DFT results

formula  space group  theory  result
ZrSe3  P21/m  vdW-DF-cx  barrier to sliding 2.30 meV/Å²; barrier to sliding, at the harder gap if there are two 2.30 meV/Å²
Sc2NCl2  R-3m  rev-vdW-DF2  barrier to sliding 0.85 meV/Å²; barrier to sliding, at the harder gap if there are two 0.85 meV/Å²
Nb2CSe2  R-3m  r2SCAN+rVV10  barrier to sliding 2.61 meV/Å²
Zr2BBr2  R-3m  r2SCAN+D4  barrier to sliding 0.79 meV/Å²; barrier to sliding, at the harder gap if there are two 0.79 meV/Å²
orthorhombic GeS  Pnma  r2SCAN+D4  barrier to sliding 7.49 meV/Å²
1T-MoS2  -  r2SCAN+D4  barrier to sliding 1.84 meV/Å²; barrier to sliding, at the harder gap if there are two 1.84 meV/Å²
TiTaS4  C2/m  r2SCAN+rVV10  barrier to sliding 2.76 meV/Å²